Task: estimate the MACE-MPA-0 (machine-learned potential) result for cubic perovskite BaPbO3.
Answer: B0 97 GPa

Q: What does PET-OMat-S (machine-learned potential) give for rhombohedral BaCo2AsPO8 in No. 146?
A: The V/N is 13.2 Å3/atom.

Task: estimate the GGA-PBE result for trigonal Ta3Nb3Ru2C4 in No. 164 (+2% uniaxial strain along [1-100]).
Answer: lattice parameter along the a axis 3.171 angstrom, c 18.47 angstrom, ρ 11.20 g/cm³, ⟨dNN⟩ 2.278 angstrom, minimum first-shell distance around Ru 2.746 angstrom and longest Ru bond length in the first coordination shell 3.171 angstrom

Task: estimate the PBE+D3 result for rhombohedral HgNO3 in No. 160 (remark: doubtful: it includes the strain energy of another functional's geometry).
Answer: formation energy per atom -0.16 eV/atom

Task: estimate the r²SCAN result for Zn7S4Se3 in R3m.
Answer: V/N 20.9 Å3/atom

Task: estimate the GGA-PBE result for hcp Fe (+1% biaxial strain in the (0001) plane).
Answer: near-Fermi-level density of states (DOS, window half-width ≈ 0.2 eV) 1.201 states/eV per atom and average electron speed at the Fermi level 3.712 10⁵ m/s

Q: What does GGA-PBE give for tetragonal TiW in No. 123?
A: The V/N is 16.5 Å3/atom.

Task: estimate the PET-MAD-S 1.6 (machine-learned potential) result for trigonal MgZn2O3 in No. 156 (+0.75% biaxial strain in the (0001) plane) (remark: without LO-TO splitting).
Answer: highest optical phonon frequency at Γ 596 1/cm

Q: What does PET-OMAD-S+D3(BJ) (machine-learned potential) give for ZnSiN2 in R3m (at 3 GPa)?
A: The V/N is 10.1 Å3/atom.

Q: What does GGA-PBE give for trigonal CaCdZnS3 in No. 156?
A: The conduction-band effective mass is 0.18 mₑ.

Q: What does GGA-PBEsol give for Ba2SrSO6 in Fm-3m?
A: The elastic Debye temperature θD is 455.0 K.

Q: What does MACE-MPA-0 (machine-learned potential) give for InGa3As4 in Cm?
A: The V/N is 25.3 Å3/atom.